rev-vdW-DF2 gives Al(C₂H₅)₃(ads) on RuAl(100) with Al termination and a precoverage of 14.9 Al/nm² (1.07 nm² cell) (remark: an adsorbed state may be short-lived; the layer is metastable) a shortest Al(adsorbate)–Al(surface) bond length of 2.62 Å, a minimum bond length from adsorbed-species carbon to surface aluminum of 2.07 Å, a length of the longest Al-C bond within the adsorbed species of 2.46 Å and a C–C bond length in the adsorbate of 1.54 Å.
rev-vdW-DF2 predicts that Al(CH₃CH(CH₂)CH₃)2Cp adsorbed on the Al/Sc-terminated Al₃Sc(111) surface has a shortest Al(adsorbate)–Al(surface) bond length of 2.80 Å, a minimum bond length from adsorbed-species aluminum to surface scandium of 3.01 Å, a minimum bond length from adsorbed-species carbon to surface scandium of 2.54 Å, a minimum bond length from adsorbed-species hydrogen to surface scandium of 2.19 Å, a length of the longest Al-C bond within the adsorbed species of 2.21 Å and a largest C-C bond length inside the adsorbate of 1.55 Å.